Within r2SCAN, tetragonal Y-Ag-In compound Y2AgIn8 [P4/mmm] is found to have a plasma frequency of 4.76 eV, a rms Fermi velocity of 7.62 ×10⁵ m/s, a resistivity times mean free path of 17.7 ×10⁻¹⁶ Ω m², a lowest plasma frequency of 3.88 eV, a highest plasma frequency of 5.14 eV and a resistivity times mean free path along best axis of 15.8 ×10⁻¹⁶ Ω m².

monoclinic La-Al-Sn compound La3Al4Sn2 [C2/m] was studied in r2SCAN, where its plasma frequency equals 3.09 eV, its rms Fermi velocity equals 5.40 ×10⁵ m/s, its resistivity times mean free path equals 28.9 ×10⁻¹⁶ Ω m², its lowest plasma frequency equals 2.59 eV, its highest plasma frequency equals 3.38 eV and its resistivity times mean free path along best axis equals 25.3 ×10⁻¹⁶ Ω m².

L12 HfPt3 [Pm-3m] was studied in r2SCAN, where its plasma frequency equals 2.35 eV, its rms Fermi velocity equals 8.30 ×10⁵ m/s and its resistivity times mean free path equals 80.3 ×10⁻¹⁶ Ω m².

Within r2SCAN, hexagonal calcium niobium selenide CaNb3Se6 [P63/mcm] is found to have a plasma frequency of 1.99 eV, a rms Fermi velocity of 2.96 ×10⁵ m/s, a resistivity times mean free path of 37.1 ×10⁻¹⁶ Ω m², a lowest plasma frequency of 1.10 eV, a highest plasma frequency of 2.31 eV and a resistivity times mean free path along best axis of 27.5 ×10⁻¹⁶ Ω m².

rhombohedral Sc-Pd-Cd compound Sc3Pd4Cd [R-3m] was studied in r2SCAN, where its plasma frequency equals 5.16 eV, its rms Fermi velocity equals 5.45 ×10⁵ m/s, its resistivity times mean free path equals 10.7 ×10⁻¹⁶ Ω m², its lowest plasma frequency equals 5.13 eV, its highest plasma frequency equals 5.23 eV and its resistivity times mean free path along best axis equals 10.6 ×10⁻¹⁶ Ω m².

V13Mo2 [P-1] was studied in r2SCAN, where its plasma frequency equals 3.71 eV, its rms Fermi velocity equals 2.62 ×10⁵ m/s, its resistivity times mean free path equals 10.5 ×10⁻¹⁶ Ω m², its lowest plasma frequency equals 3.44 eV, its highest plasma frequency equals 3.97 eV and its resistivity times mean free path along best axis equals 9.45 ×10⁻¹⁶ Ω m².

Ba2La2Cu2Fe2O11 [P4mm] was studied in r²SCAN+U, where its plasma frequency equals 1.65 eV, its rms Fermi velocity equals 4.38 ×10⁵ m/s, its resistivity times mean free path equals 91.7 ×10⁻¹⁶ Ω m², its lowest plasma frequency equals 0.34 eV, its highest plasma frequency equals 2.01 eV and its resistivity times mean free path along best axis equals 63.8 ×10⁻¹⁶ Ω m².

Within r2SCAN, monoclinic Fe-Pd-Pt compound Fe3Pd6Pt [P21/m] is found to have a plasma frequency of 3.92 eV, a rms Fermi velocity of 4.01 ×10⁵ m/s, a resistivity times mean free path of 18.3 ×10⁻¹⁶ Ω m², a lowest plasma frequency of 3.78 eV, a highest plasma frequency of 4.15 eV and a resistivity times mean free path along best axis of 15.8 ×10⁻¹⁶ Ω m².

orthorhombic Sc-Zr-Au-Zn compound ScZrAuZn [Pmm2] was studied in r2SCAN, where its plasma frequency equals 2.66 eV, its rms Fermi velocity equals 3.22 ×10⁵ m/s, its resistivity times mean free path equals 24.3 ×10⁻¹⁶ Ω m², its lowest plasma frequency equals 1.91 eV, its highest plasma frequency equals 3.35 eV and its resistivity times mean free path along best axis equals 16.4 ×10⁻¹⁶ Ω m².

Within r2SCAN, rhombohedral Ti-Pd-Au compound Ti2Pd3Au3 [R32] is found to have a plasma frequency of 3.78 eV, a rms Fermi velocity of 4.69 ×10⁵ m/s, a resistivity times mean free path of 17.4 ×10⁻¹⁶ Ω m², a lowest plasma frequency of 3.77 eV, a highest plasma frequency of 3.80 eV and a resistivity times mean free path along best axis of 17.2 ×10⁻¹⁶ Ω m².

Within r2SCAN, hexagonal niobium gold gallium carbide Nb4AuGaC2 [P-6m2] is found to have a plasma frequency of 3.78 eV, a rms Fermi velocity of 4.81 ×10⁵ m/s, a resistivity times mean free path of 17.4 ×10⁻¹⁶ Ω m², a lowest plasma frequency of 1.72 eV, a highest plasma frequency of 4.47 eV and a resistivity times mean free path along best axis of 12.5 ×10⁻¹⁶ Ω m².

Cr2NiRh [P4/mmm] was studied in r2SCAN, where its plasma frequency equals 5.21 eV, its rms Fermi velocity equals 3.92 ×10⁵ m/s, its resistivity times mean free path equals 7.58 ×10⁻¹⁶ Ω m², its lowest plasma frequency equals 5.06 eV, its highest plasma frequency equals 5.50 eV and its resistivity times mean free path along best axis equals 6.81 ×10⁻¹⁶ Ω m².

hexagonal Ba-Eu-Cd compound BaEuCd4 [P6/mmm] was studied in r2SCAN, where its plasma frequency equals 2.40 eV, its rms Fermi velocity equals 3.24 ×10⁵ m/s, its resistivity times mean free path equals 31.3 ×10⁻¹⁶ Ω m², its lowest plasma frequency equals 2.18 eV, its highest plasma frequency equals 2.51 eV and its resistivity times mean free path along best axis equals 29.9 ×10⁻¹⁶ Ω m².

tetragonal SrPd2AsP [I4/mmm] was studied in r2SCAN, where its plasma frequency equals 3.87 eV, its rms Fermi velocity equals 5.56 ×10⁵ m/s, its resistivity times mean free path equals 20.0 ×10⁻¹⁶ Ω m², its lowest plasma frequency equals 1.76 eV, its highest plasma frequency equals 4.58 eV and its resistivity times mean free path along best axis equals 14.6 ×10⁻¹⁶ Ω m².

hexagonal yttrium iron boride Y3Fe7B2 [P63/mmc] was studied in r2SCAN, where its plasma frequency equals 2.07 eV, its rms Fermi velocity equals 2.29 ×10⁵ m/s, its resistivity times mean free path equals 29.9 ×10⁻¹⁶ Ω m², its lowest plasma frequency equals 2.02 eV, its highest plasma frequency equals 2.17 eV and its resistivity times mean free path along best axis equals 29.4 ×10⁻¹⁶ Ω m².

Within r2SCAN, tetragonal Hf-Rh-Au compound HfRhAu [P4/nmm] is found to have a plasma frequency of 4.49 eV, a rms Fermi velocity of 5.26 ×10⁵ m/s, a resistivity times mean free path of 13.7 ×10⁻¹⁶ Ω m², a lowest plasma frequency of 3.48 eV, a highest plasma frequency of 4.91 eV and a resistivity times mean free path along best axis of 11.9 ×10⁻¹⁶ Ω m².